Simulation summary

Within r2SCAN+rVV10, Cs2TeF4 in P4/mmm is found to have an E_f of -2.45 eV per atom.